We ran r²SCAN + SOC on CsCeCl5 (space group C2/c) and found that its valence-band spin splitting is 0.00 meV, its k-linear spin-splitting coefficient of the valence band is 0.00 eV Å, its magnitude of the conduction-band spin splitting is 0.00 meV and its conduction-band spin-splitting coefficient α is 0.00 eV Å. When ordered Ba0.5Sr0.5ZnOTe (space group P3m1) is calculated with DFT-r2SCAN, the electron effective mass m* is 0.22 m_0. We ran r²SCAN+rVV10 on Cs2CaEuSb2 (space group P-4m2) and found that its 5p orbital population per Cs atom (occupied states) is 6.0, its DOS-weighted average of E − E_VBM over occupied Cs 5p states is -10.52 eV, its 5d orbital population per Eu atom (occupied states) is 1.5, its 4f orbital population per Eu atom (occupied states) is 7.0, its DOS-weighted average of E − E_VBM over occupied Eu 4f states is -0.02 eV and its 5s orbital population per Sb atom (occupied states) is 1.6. We ran DFT-HSE06 on CaNi2F6 (space group P-31m) and found that its computed minimum vertical gap between the valence and conduction bands is 6.37 eV.